DFT results

r2SCAN+rVV10 run on PuNCl (R-3m) finished: net magnetic moment μ = 1.33 Bohr magnetons per atom
DFT (r2SCAN) run on Y4C2Sb (Cmcm, no. 63) finished: calculated electronic band gap Eg with SOC included = 0.00 eV
DFT (r2SCAN) run on Hf2AuC (P6_3/mmc, no. 194) finished: Hf-site Vzz = 3.25 ×10²¹ V/m², absolute value of eQV_zz/h at the hafnium nucleus = 265 MHz, highest-frequency Hf NQR line = 56.8 MHz, Au-site Vzz = -43.1 ×10²¹ V/m², EFG asymmetry parameter η at the Au site = 0.00
r2SCAN+rVV10 run on Sr2HgBr6 (P2_1/c, no. 14) finished: Hg-site Vzz = -16.4 ×10²¹ V/m², EFG asymmetry parameter η at the Hg site = 0.61